Computed values

| compound | space group | functional | result |
|---|---|---|---|
| Sm3MnAlS7 | P63 | DFT (r2SCAN) | electron eff. mass (ab plane) 5.1 m_0; effective electron mass in the c direction 1.5 m_0 |
| WIn₂O₆ | #19 | DFT (r2SCAN) | volume 12.3 A^3/atom |
| CuLaGe₃ | #10 | DFT (r2SCAN) | imaginary part of the dielectric constant due to interband transitions at 0.5 eV 60; imaginary part of the dielectric constant due to interband transitions at 0.75 eV 50; imaginary part of the dielectric constant due to interband transitions at 1 eV 36; imaginary part of the dielectric constant due to interband transitions at 1.25 eV 34; imaginary part of the dielectric constant due to interband transitions at 1.5 eV 30; imaginary part of the dielectric constant due to interband transitions at 2 eV 21 |
| beta-PtTi | - | DFT (r2SCAN) | NN Ti–Pt separation 2.74 Å |
| Ca3BiP | C2/c | r2SCAN+rVV10 shifted to the HSE06 gap | refractive index n along [010] at λ = 589 nm 3.82; refractive index n for 589 nm light polarised at 28° to the c axis 3.83; principal refractive index at 589 nm (47° from a) 3.88 |
| RhFe₂Br₈ | #8 | r2SCAN+U+rVV10 | average QTAIM charge of Fe 1.29 e; average QTAIM charge of Rh 0.71 e; average QTAIM charge of Br -0.41 e |
| C₉H₇AgN₂ | #4 | r2SCAN+rVV10 | average QTAIM charge of Ag 0.56 e; average QTAIM charge of C 0.18 e; average QTAIM charge of N -1.28 e; average QTAIM charge of H 0.06 e |
| MgAl4VO8 | R3m | hybrid DFT (HSE06) | calculated lowest direct bandgap 2.37 eV |